Calculated properties

We ran SevenNet-l3i5 (machine-learned potential) on monoclinic gallium hafnium zirconium nitride (GaHfZr2N4) [P2/m, no. 10] and found that its isotropic shear modulus μ (Hill approximation) is 95.30 GPa, its modulus of elasticity (Hill average) is 252.6 GPa, its Poisson's ratio (Voigt–Reuss–Hill average) is 0.326, its polycrystalline longitudinal elastic wave velocity vl is 6.546 km/s, its polycrystalline transverse sound velocity is 3.330 km/s and its elastic-constant Debye temperature TD is 488.6 K.
When trigonal InGa5PSb5 [P3m1, no. 156] is calculated with PET-OMat-S (machine-learned potential), the isotropic shear modulus μ (Hill approximation) is 25.81 GPa, the modulus of elasticity (Hill average) is 64.79 GPa, the elastic modulus C11 is 80.50 GPa, the elastic modulus C12 is 26.34 GPa, the elastic modulus C13 is 22.52 GPa and the elastic modulus C33 is 94.11 GPa.
We ran PET-OMat-S (machine-learned potential) on monoclinic barium aluminum tin phosphide (Ba2AlSnP) [P21/m, no. 11] and found that its isotropic shear modulus μ (Hill approximation) is 15.43 GPa, its modulus of elasticity (Hill average) is 38.98 GPa, its Poisson's ratio (Voigt–Reuss–Hill average) is 0.264, its polycrystalline longitudinal elastic wave velocity vl is 3.386 km/s, its polycrystalline transverse sound velocity is 1.919 km/s and its elastic-constant Debye temperature TD is 192.8 K.
When triclinic calcium selenide (Ca2Se3) [P-1, no. 2] is calculated with r2SCAN, the isotropic shear modulus μ (Hill approximation) is 19.95 GPa, the modulus of elasticity (Hill average) is 52.47 GPa, the Poisson's ratio (Voigt–Reuss–Hill average) is 0.315, the polycrystalline longitudinal elastic wave velocity vl is 4.311 km/s and the polycrystalline transverse sound velocity is 2.242 km/s.
When orthorhombic In8B2AsPSb8 [C222, no. 21] is calculated with MACE-MPA-0 (machine-learned potential), the isotropic shear modulus μ (Hill approximation) is 17.50 GPa, the modulus of elasticity (Hill average) is 46.92 GPa, the Poisson's ratio (Voigt–Reuss–Hill average) is 0.340, the empirical-model Hv is 2.643 GPa, the polycrystalline longitudinal elastic wave velocity vl is 3.629 km/s and the polycrystalline transverse sound velocity is 1.785 km/s.
We ran MACE-MPA-0 (machine-learned potential) on rhombohedral magnesium cadmium zinc oxide (MgCdZn2O4) [R3m, no. 160] and found that its isotropic shear modulus μ (Hill approximation) is 34.70 GPa, its modulus of elasticity (Hill average) is 93.92 GPa, its elastic modulus C11 is 161.7 GPa, its elastic modulus C12 is 76.16 GPa, its elastic modulus C13 is 71.46 GPa and its elastic modulus C33 is 201.5 GPa.
When tetragonal Sc-Ti-Al compound ScTi4Al5 [P4/mmm, no. 123] is calculated with PET-OMat-S (machine-learned potential), the isotropic shear modulus μ (Hill approximation) is 58.35 GPa, the modulus of elasticity (Hill average) is 147.1 GPa, the elastic modulus C11 is 161.5 GPa, the elastic modulus C12 is 63.59 GPa, the elastic modulus C13 is 82.14 GPa and the elastic modulus C33 is 142.5 GPa.
We ran PET-OMat-S (machine-learned potential) on tetragonal Hf-Al compound Hf2Al [I4/mmm, no. 139] and found that its isotropic shear modulus μ (Hill approximation) is 42.80 GPa, its modulus of elasticity (Hill average) is 113.4 GPa, its elastic modulus C11 is 126.8 GPa, its elastic modulus C12 is 93.47 GPa, its elastic modulus C13 is 102.2 GPa and its elastic modulus C33 is 120.2 GPa.
We ran PET-MAD-S 1.6 (machine-learned potential) on In3BP4 [R3m] and found that its isotropic shear modulus μ (Hill approximation) is 29.87 GPa, its modulus of elasticity (Hill average) is 79.30 GPa, its elastic modulus C11 is 106.3 GPa, its elastic modulus C12 is 62.96 GPa, its elastic modulus C13 is 45.93 GPa and its elastic modulus C33 is 175.1 GPa.
When MgGeSe2 [P4/mmm] is calculated with PBEsol, the isotropic shear modulus μ (Hill approximation) is 43.59 GPa, the modulus of elasticity (Hill average) is 107.2 GPa, the elastic modulus C11 is 123.9 GPa, the elastic modulus C12 is 54.15 GPa, the elastic modulus C13 is 19.98 GPa and the elastic modulus C33 is 160.3 GPa.
We ran PET-OMat-S (machine-learned potential) on trigonal tin mercury sulfide (SnHgS2) [P-3m1, no. 164] (remark: doubtful: it relaxed to a cell whose proportions differ from the given one's by over 8%) and found that its isotropic shear modulus μ (Hill approximation) is 8.08 GPa, its modulus of elasticity (Hill average) is 20.28 GPa, its elastic modulus C11 is 69.69 GPa, its elastic modulus C12 is 19.47 GPa, its elastic modulus C13 is 2.03 GPa and its elastic modulus C33 is 6.57 GPa.
When zircon-type lutetium vanadate [I41/amd, no. 141] is calculated with PET-MAD-S 1.6+D3(BJ) (machine-learned potential), the isotropic shear modulus μ (Hill approximation) is 55.02 GPa, the modulus of elasticity (Hill average) is 146.1 GPa, the elastic modulus C11 is 262.3 GPa, the elastic modulus C12 is 56.67 GPa, the elastic modulus C13 is 83.36 GPa and the elastic modulus C33 is 307.4 GPa.
We ran PBEsol on cubic Si3P4 [P-43m, no. 215] (at the lattice parameters of Si3As4) and found that its isotropic shear modulus μ (Hill approximation) is 41.63 GPa, its modulus of elasticity (Hill average) is 93.09 GPa, its elastic modulus C11 is 83.97 GPa, its elastic modulus C12 is 18.94 GPa and its elastic modulus C44 is 49.11 GPa.
We ran MACE-MPA-0 (machine-learned potential) on rhombohedral RuPt3GeSi3 [R3, no. 146] and found that its isotropic shear modulus μ (Hill approximation) is 24.05 GPa, its modulus of elasticity (Hill average) is 68.90 GPa, its elastic modulus C11 is 208.4 GPa, its elastic modulus C12 is 138.7 GPa, its elastic modulus C13 is 155.4 GPa and its elastic modulus C33 is 219.7 GPa.
When tetragonal iron platinum aluminum carbide (Fe2PtAlC) [P4/mmm, no. 123] is calculated with LDA (remark: doubtful), the isotropic shear modulus μ (Hill approximation) is 86.99 GPa, the modulus of elasticity (Hill average) is 233.3 GPa, the elastic modulus C11 is 438.3 GPa, the elastic modulus C12 is 206.7 GPa, the elastic modulus C13 is 127.4 GPa and the elastic modulus C33 is 415.2 GPa.
We ran SevenNet-0+D3(BJ) (machine-learned potential) on orthorhombic BaCdH4F8 [F222, no. 22] and found that its isotropic shear modulus μ (Hill approximation) is 10.05 GPa, its modulus of elasticity (Hill average) is 28.12 GPa, its Poisson's ratio (Voigt–Reuss–Hill average) is 0.399, its polycrystalline longitudinal elastic wave velocity vl is 3.971 km/s, its polycrystalline transverse sound velocity is 1.625 km/s and its elastic-constant Debye temperature TD is 235.1 K.
We ran PBEsol on Eu2H3I [P-3m1] and found that its isotropic shear modulus μ (Hill approximation) is 27.07 GPa, its modulus of elasticity (Hill average) is 67.06 GPa, its elastic modulus C11 is 87.35 GPa, its elastic modulus C12 is 26.16 GPa, its elastic modulus C13 is 20.88 GPa and its elastic modulus C33 is 76.26 GPa.
We ran vdW-DF2 on monoclinic hafnium tin platinum selenide (HfSn2PtSe8) [P2/m, no. 10] and found that its isotropic shear modulus μ (Hill approximation) is 12.29 GPa, its modulus of elasticity (Hill average) is 31.89 GPa and its Poisson's ratio (Voigt–Reuss–Hill average) is 0.297.
We ran PBEsol on RbLiPtF6 [P-31c] and found that its isotropic shear modulus μ (Hill approximation) is 11.41 GPa, its modulus of elasticity (Hill average) is 29.90 GPa, its frequency of the highest optical mode at Γ in the computed cell is 615.0 cm⁻¹, its relative energy vs. P312 ordering is -0.015 meV atom⁻¹, its Poisson's ratio (Voigt–Reuss–Hill average) is 0.310 and its polycrystalline longitudinal elastic wave velocity vl is 3.045 km/s.
We ran PBEsol on KAlTe2 [C2/c] and found that its isotropic shear modulus μ (Hill approximation) is 6.68 GPa, its modulus of elasticity (Hill average) is 17.32 GPa, its Poisson's ratio (Voigt–Reuss–Hill average) is 0.296, its polycrystalline longitudinal elastic wave velocity vl is 2.480 km/s and its polycrystalline transverse sound velocity is 1.334 km/s.
When tetragonal Lu5Se4P [I4/mmm, no. 139] is calculated with SevenNet-l3i5 (machine-learned potential), the isotropic shear modulus μ (Hill approximation) is 31.58 GPa, the modulus of elasticity (Hill average) is 84.21 GPa, the elastic modulus C11 is 129.7 GPa, the elastic modulus C12 is 90.91 GPa, the elastic modulus C13 is 43.71 GPa and the elastic modulus C33 is 145.8 GPa.
We ran PET-OMat-S (machine-learned potential) on triclinic Fe4Co4SiGe3 [P-1, no. 2] and found that its isotropic shear modulus μ (Hill approximation) is 57.45 GPa, its modulus of elasticity (Hill average) is 153.6 GPa, its frequency of the highest optical mode at Γ in the computed cell is 370.2 cm⁻¹, its relative energy vs. Pm ordering is -2.032 meV atom⁻¹, its Poisson's ratio (Voigt–Reuss–Hill average) is 0.337 and its polycrystalline longitudinal elastic wave velocity vl is 5.282 km/s.
When rhombohedral calcium tantalum hafnium oxide (Ca2TaHfO6) [R3, no. 146] is calculated with MACE-MPA-0 (machine-learned potential), the isotropic shear modulus μ (Hill approximation) is 56.36 GPa, the modulus of elasticity (Hill average) is 149.6 GPa, the elastic modulus C11 is 246.0 GPa, the elastic modulus C12 is 131.6 GPa, the elastic modulus C13 is 111.2 GPa and the elastic modulus C33 is 151.5 GPa.
When cubic molybdenum copper selenide (MoCu3Se4) [P-43m, no. 215] is calculated with PET-OMat-S (machine-learned potential), the isotropic shear modulus μ (Hill approximation) is 21.31 GPa, the modulus of elasticity (Hill average) is 52.41 GPa, the elastic modulus C11 is 65.09 GPa, the elastic modulus C12 is 15.87 GPa, the elastic modulus C44 is 19.36 GPa and the Poisson's ratio (Voigt–Reuss–Hill average) is 0.229.